First-principles data

LiTaCoAl [F-43m], (110) surface, 16.6 Å film by HISS → calculated band gap 0.00 eV